Computed values

Within r2SCAN with spin–orbit coupling, ScHCl (#166) (remark: The undoped crystal's own electrons and holes change the coefficient by 10 μV/K or more up to 10²⁰ per cm³ at 300 K, up to 10²¹ at 600 K and up to 10²¹ at 900 K, and the second set's often at heavier doping and lower temperature too. Those values, of which some even have their sign reversed, hang on the overlap, and on giving electrons and holes the same relaxation time. r2SCAN can close a real gap. HSE06 gives these bands no gap) is found to have an intrinsic S at T = 300 K (DOS scattering model) of 68 uV/K, an intrinsic S at T = 600 K (DOS scattering model) of 84 uV/K and an intrinsic S at T = 900 K (DOS scattering model) of 77 uV/K.
D023 HfAl3 was studied in r2SCAN with spin–orbit coupling (remark: The undoped crystal's own electrons and holes change the coefficient by 10 μV/K or more up to 10²¹ per cm³ at 300 K, up to 10²¹ at 600 K and up to 10²¹ at 900 K, and the second set's often at heavier doping and lower temperature too. Those values, of which some even have their sign reversed, hang on the overlap, and on giving electrons and holes the same relaxation time), where its intrinsic S at T = 300 K (DOS scattering model) equals 9 uV/K, its intrinsic S at T = 600 K (DOS scattering model) equals 12 uV/K and its intrinsic S at T = 900 K (DOS scattering model) equals 14 uV/K.
Within r2SCAN with spin–orbit coupling, Lu3BiO3 (#12) (remark: The undoped crystal's own electrons and holes change the coefficient by 10 μV/K or more up to 10¹⁸ per cm³ at 300 K, up to 10¹⁹ at 600 K and up to 10²⁰ at 900 K, and the second set's often at heavier doping and lower temperature too. Those values hang on the gap, and on giving electrons and holes the same relaxation time. r2SCAN usually makes a gap too narrow. HSE06 gives these bands a gap of 0.48 eV) is found to have an intrinsic S at T = 300 K (DOS scattering model) of 491 uV/K, an intrinsic S at T = 600 K (DOS scattering model) of 289 uV/K and an intrinsic S at T = 900 K (DOS scattering model) of 229 uV/K.
ZnAl2Te3Se (#1) was studied in r2SCAN with spin–orbit coupling, where its intrinsic S at T = 900 K (DOS scattering model) equals -974 uV/K.
Within r2SCAN with spin–orbit coupling, LaYS2F2 (#99) is found to have an intrinsic S at T = 900 K (DOS scattering model) of -972 uV/K.
defect chalcopyrite CdGa2Te4 (I-4) was studied in r2SCAN with spin–orbit coupling, where its intrinsic S at T = 900 K (DOS scattering model) equals -37 uV/K.
Cd3Se2S (#9) was studied in HSE06 with spin–orbit coupling, where its intrinsic S at T = 900 K (DOS scattering model) equals -887 uV/K.
Within r2SCAN with spin–orbit coupling, Ca2N2F (#15) (remark: The undoped crystal's own electrons and holes change the coefficient by 10 μV/K or more up to 10²¹ per cm³ at 300 K, up to 10²¹ at 600 K and up to 10²¹ at 900 K, and the second set's often at heavier doping and lower temperature too. Those values, of which some even have their sign reversed, hang on the overlap, and on giving electrons and holes the same relaxation time. r2SCAN can close a real gap. HSE06 gives these bands no gap) is found to have an intrinsic S at T = 300 K (DOS scattering model) of 5 uV/K, an intrinsic S at T = 600 K (DOS scattering model) of 8 uV/K and an intrinsic S at T = 900 K (DOS scattering model) of 9 uV/K.
Bi2MgO6 (P42/mnm) was studied in HSE06 with spin–orbit coupling, where its intrinsic S at T = 600 K (DOS scattering model) equals -926 uV/K and its intrinsic S at T = 900 K (DOS scattering model) equals -618 uV/K.
LaInS3 (Pnma) was studied in r2SCAN with spin–orbit coupling (remark: The undoped crystal's own electrons and holes change the coefficient by 10 μV/K or more up to 10¹⁸ per cm³ at 900 K, and the second set's often at heavier doping and lower temperature too. Those values hang on the gap, and on giving electrons and holes the same relaxation time. r2SCAN usually makes a gap too narrow. HSE06 gives these bands a gap of 1.79 eV), where its intrinsic S at T = 900 K (DOS scattering model) equals -649 uV/K.
Within HSE06 with spin–orbit coupling, TiNb3O6 (#148) is found to have an intrinsic S at T = 900 K (DOS scattering model) of 311 uV/K.
Ag5VS4F2 (#38) was studied in HSE06 with spin–orbit coupling, where its intrinsic S at T = 600 K (DOS scattering model) equals -479 uV/K and its intrinsic S at T = 900 K (DOS scattering model) equals -320 uV/K.
Within HSE06 with spin–orbit coupling, Y3NTe3 (#14) is found to have an intrinsic S at T = 900 K (DOS scattering model) of 834 uV/K.
Within HSE06 with spin–orbit coupling, AgSn2TeS3 (R-3m) is found to have an intrinsic S at T = 300 K (DOS scattering model) of -753 uV/K, an intrinsic S at T = 600 K (DOS scattering model) of -350 uV/K and an intrinsic S at T = 900 K (DOS scattering model) of -226 uV/K.
Within r2SCAN with spin–orbit coupling, Ca3As2P (P-62m) (remark: The undoped crystal's own electrons and holes change the coefficient by 10 μV/K or more up to 10¹⁹ per cm³ at 300 K, up to 10²⁰ at 600 K and up to 10²⁰ at 900 K, and the second set's often at heavier doping and lower temperature too. Those values, of which some even have their sign reversed, hang on the gap, and on giving electrons and holes the same relaxation time. r2SCAN usually makes a gap too narrow. HSE06 gives these bands a gap of 0.37 eV) is found to have an intrinsic S at T = 300 K (DOS scattering model) of -76 uV/K, an intrinsic S at T = 600 K (DOS scattering model) of -73 uV/K and an intrinsic S at T = 900 K (DOS scattering model) of -86 uV/K.
Within r2SCAN with spin–orbit coupling, Nb2PdS6 (#12) (remark: The undoped crystal's own electrons and holes change the coefficient by 10 μV/K or more up to 10²⁰ per cm³ at 300 K, up to 10²⁰ at 600 K and up to 10²¹ at 900 K, and the second set's often at heavier doping and lower temperature too. Those values, of which some even have their sign reversed, hang on the overlap, and on giving electrons and holes the same relaxation time. r2SCAN can close a real gap. HSE06 gives these bands a gap of 0.01 eV) is found to have an intrinsic S at T = 300 K (DOS scattering model) of 10 uV/K, an intrinsic S at T = 600 K (DOS scattering model) of 28 uV/K and an intrinsic S at T = 900 K (DOS scattering model) of 29 uV/K.
Within r2SCAN with spin–orbit coupling, BaGaGeH (#156) (remark: The undoped crystal's own electrons and holes change the coefficient by 10 μV/K or more up to 10¹⁸ per cm³ at 600 K and up to 10¹⁹ at 900 K, and the second set's often at heavier doping and lower temperature too. Those values, of which some even have their sign reversed, hang on the gap, and on giving electrons and holes the same relaxation time. r2SCAN usually makes a gap too narrow. HSE06 gives these bands a gap of 0.81 eV) is found to have an intrinsic S at T = 300 K (DOS scattering model) of -851 uV/K, an intrinsic S at T = 600 K (DOS scattering model) of -432 uV/K and an intrinsic S at T = 900 K (DOS scattering model) of -294 uV/K.
BaAgSeF (#129) was studied in r2SCAN with spin–orbit coupling, where its intrinsic S at T = 900 K (DOS scattering model) equals -898 uV/K.
ZnInGaTe2Se2 (#1) was studied in HSE06 with spin–orbit coupling, where its intrinsic S at T = 900 K (DOS scattering model) equals -957 uV/K.
Within r2SCAN with spin–orbit coupling, AgHg2InTe4 (#121) (remark: The undoped crystal's own electrons and holes change the coefficient by 10 μV/K or more up to 10¹⁹ per cm³ at 300 K, up to 10¹⁹ at 600 K and up to 10²⁰ at 900 K, and the second set's often at heavier doping and lower temperature too. Those values, of which some even have their sign reversed, hang on the gap, and on giving electrons and holes the same relaxation time. r2SCAN usually makes a gap too narrow. HSE06 gives these bands a gap of 0.25 eV) is found to have an intrinsic S at T = 300 K (DOS scattering model) of -55 uV/K, an intrinsic S at T = 600 K (DOS scattering model) of -43 uV/K and an intrinsic S at T = 900 K (DOS scattering model) of -38 uV/K.
Within HSE06 with spin–orbit coupling, half-Heusler ZrNiGe (#216) is found to have an intrinsic S at T = 600 K (DOS scattering model) of -355 uV/K and an intrinsic S at T = 900 K (DOS scattering model) of -260 uV/K.
Within r2SCAN with spin–orbit coupling, Sc2Te3 (#11) (remark: The undoped crystal's own electrons and holes change the coefficient by 10 μV/K or more up to 10¹⁸ per cm³ at 300 K, up to 10¹⁹ at 600 K and up to 10²⁰ at 900 K, and the second set's often at heavier doping and lower temperature too. Those values hang on the gap, and on giving electrons and holes the same relaxation time. r2SCAN usually makes a gap too narrow. HSE06 gives these bands a gap of 0.56 eV) is found to have an intrinsic S at T = 300 K (DOS scattering model) of 343 uV/K, an intrinsic S at T = 600 K (DOS scattering model) of 196 uV/K and an intrinsic S at T = 900 K (DOS scattering model) of 155 uV/K.
BiAs3S6 (#11) was studied in HSE06 with spin–orbit coupling, where its intrinsic S at T = 600 K (DOS scattering model) equals -823 uV/K and its intrinsic S at T = 900 K (DOS scattering model) equals -576 uV/K.
Li3RhH4 (#63) was studied in r2SCAN with spin–orbit coupling (remark: The undoped crystal's own electrons and holes change the coefficient by 10 μV/K or more up to 10¹⁹ per cm³ at 600 K and up to 10²⁰ at 900 K, and the second set's often at heavier doping and lower temperature too. Those values, of which some even have their sign reversed, hang on the gap, and on giving electrons and holes the same relaxation time. r2SCAN usually makes a gap too narrow. HSE06 gives these bands a gap of 1.00 eV), where its intrinsic S at T = 300 K (DOS scattering model) equals -815 uV/K, its intrinsic S at T = 600 K (DOS scattering model) equals -381 uV/K and its intrinsic S at T = 900 K (DOS scattering model) equals -223 uV/K.